| Compound | Theory | Remark | Result |
|---|---|---|---|
| AlGaN₂ (010) [Pmc2₁] [wurtzite (10-10)]/Si₂N₂O (110) [Cmc2₁] interface | r2SCAN+rVV10 | - | separation work 1.63 J/m²; shortest nearest-neighbor distance across the interface 1.76 Å; interfacial dipole energy -0.523 eV |
| P63/mmc Ti(0001) on Pnma LaInO3(110) | r2SCAN+rVV10 | this method failed a lab check: work of separation | separation work 3.73 J/m² |
| Ni (111)/VC (001) stack | r2SCAN+rVV10 | - | ideal work of separation (W_sep) 3.40 J/m²; W_adh (upper limit 2 × metal surface energy) 3.40 J/m²; Young contact angle θY 67.9 deg; separation between the metal and substrate slabs 1.72 Å |
| CaWO₄ (001) [I4₁/a]/CdSe (112̄0) [P6₃mc] interface | r2SCAN+rVV10 | - | separation work 0.519 J/m²; shortest nearest-neighbor distance across the interface 2.39 Å; interfacial dipole energy -0.366 eV |
| Pm-3n W(110) on Fm-3m Cu(110), fit 2 | r2SCAN+rVV10 | - | separation work 4.39 J/m²; shortest nearest-neighbor distance across the interface 2.44 Å; interfacial contact potential 0.179 eV |
| LiBr (100) [Fm3̄m]/Cu₂ZnSnS₄ (001) [I4̄] interface, coincidence cell 2 | r2SCAN+rVV10 | - | separation work 0.524 J/m²; shortest nearest-neighbor distance across the interface 2.57 Å; interfacial dipole energy -0.855 eV |
| Bi₄Ge₃O₁₂ (100) [I4̄3d]/4H SiC (112̄0) interface | r2SCAN+rVV10 | - | separation work 2.43 J/m²; shortest nearest-neighbor distance across the interface 1.62 Å; interfacial dipole energy 0.0330 eV |
| Ru (0001) [P6₃/mmc]/YZn (110) [Pm3̄m] interface, coincidence cell 2 | r2SCAN+rVV10 | - | separation work 3.84 J/m²; shortest nearest-neighbor distance across the interface 2.52 Å; interfacial contact potential 1.30 eV |
| LaOBr (001) [P4/nmm]/TmOI (001) [P4/nmm] interface, coincidence cell 2 | r2SCAN+rVV10 | - | separation work 0.178 J/m²; shortest nearest-neighbor distance across the interface 3.86 Å; interfacial dipole energy -0.0254 eV |
| P63/mmc Ru(0001) on Pm-3m ScAl3(111), fit 2 | r2SCAN+rVV10 | - | separation work 4.34 J/m²; shortest nearest-neighbor distance across the interface 2.43 Å; interfacial contact potential 0.654 eV |
| CdO (100) [Fm3̄m]/RbLaO₂ (101̄4) [R3̄m] interface | r2SCAN+rVV10 | - | separation work 0.798 J/m²; shortest nearest-neighbor distance across the interface 2.23 Å; interfacial dipole energy 1.20 eV |
| FeBO₃ (0001) [R3̄c]/Te₂O₅ (100) [P2₁] interface | r2SCAN+rVV10 | - | separation work 1.51 J/m²; shortest nearest-neighbor distance across the interface 1.91 Å; interfacial dipole energy -0.0696 eV |
| Al (111) [Fm3̄m]/VH₂ (111) [Fm3̄m] interface | r2SCAN+rVV10 | - | separation work 1.84 J/m²; shortest nearest-neighbor distance across the interface 1.86 Å; interfacial contact potential -0.391 eV |
| Fm-3m CrN(100) on I4mm Pb2ZrTiO6(110) [perovskite (100)] | r2SCAN+rVV10 | - | separation work 2.86 J/m²; shortest nearest-neighbor distance across the interface 2.06 Å; interfacial dipole energy 0.962 eV |
| GeO₂ (100) [P4₂/mnm]/AgAlTe₂ (110) [I4̄2d] interface | r2SCAN+rVV10 | - | separation work 0.870 J/m²; shortest nearest-neighbor distance across the interface 1.81 Å; interfacial dipole energy 0.867 eV |
| RuAl (110) [Pm3̄m]/SrAl₄O₇ (001) [C2/c] interface | r2SCAN+rVV10 | this method failed a lab check: work of separation | separation work 1.56 J/m² |
| Ni (111)/tetragonal zirconia-type HfO₂ (001) stack | r2SCAN+rVV10 | this method failed a lab check: a work of adhesion's change between two substrates | ideal work of separation (W_sep) 1.40 J/m²; W_adh (upper limit 2 × metal surface energy) 1.40 J/m²; Young contact angle θY 116 deg |
| BeSe (110) [F4̄3m]/Bi₁₂GeO₂₀ (110) [I23] interface | r2SCAN+rVV10 | - | separation work 0.890 J/m²; shortest nearest-neighbor distance across the interface 1.57 Å; interfacial dipole energy 1.80 eV |
| TiO₂ (100) [P4₂/mnm]/Te₂SO₇ (010) [Pmn2₁] interface | r2SCAN+rVV10 | - | separation work 0.317 J/m²; shortest nearest-neighbor distance across the interface 2.21 Å; interfacial dipole energy 1.04 eV |
| P-3m1 SnS2(0001) on P63mc InN(11-20), fit 3 | r2SCAN+rVV10 | - | separation work 0.363 J/m²; shortest nearest-neighbor distance across the interface 2.82 Å; interfacial dipole energy 0.0228 eV |
| SrO (100) [Fm3̄m]/CaCN₂ (011̄2) [R3̄m] interface | r2SCAN+rVV10 | - | separation work 0.842 J/m²; shortest nearest-neighbor distance across the interface 2.46 Å; interfacial dipole energy -1.15 eV |
| Co₂Si (100) [Pnma]/CaTe (100) [Fm3̄m] interface | r2SCAN+rVV10 | this method failed a lab check: work of separation | separation work 1.59 J/m² |
| NaCl (100) [Fm3̄m]/CoAsS (010) [Pca2₁] interface | r2SCAN+rVV10 | - | separation work 0.465 J/m²; shortest nearest-neighbor distance across the interface 2.76 Å; interfacial dipole energy -0.807 eV |
| Fm-3m NaBr(100) on P-3m1 BaMg2Sb2(0001) | r2SCAN+rVV10 | - | separation work 0.426 J/m²; shortest nearest-neighbor distance across the interface 2.76 Å; interfacial dipole energy -0.901 eV |